First-principles data

Formula & Symmetry & Theory & Heat of formation [eV atom⁻¹] \\
\hline
HoNiGa$_2$ & Cmcm & r2SCAN & -0.71 \\